| Compound | Space group | Case | Theory | Remark | Energy of formation [eV] |
|---|---|---|---|---|---|
| ScHf₃Ir₁₂ intermetallic | P4/mmm, #123 | neutral iridium vacancy (site 3 of 5), 32-atom supercell, elemental reference states | vdW-DF2 | doubtful: it includes the strain energy of another functional's geometry | 1.2 |
| Ag₂Cr₃TaS₈ (silver chromium tantalum sulfide) | P2/m, #10 | neutral hydrogen interstitial defect, 28-atom supercell, elemental reference states | BLYP | not the ground state; doubtful: it includes the strain energy of another functional's geometry | 2.4 |
| LaIrZn₁₁ intermetallic | P1̄, #2 | neutral iridium-on-zinc antisite (next to 10 Zn), 26-atom supercell, elemental reference states | DFT-r2SCAN | - | -0.7 |
| Hf₃Rh₃Ni₂B (hafnium rhodium nickel boride) | P6̄2m, #189 | neutral rhodium-on-nickel antisite, 27-atom supercell, elemental reference states | r²SCAN+rVV10 | - | -0.1 |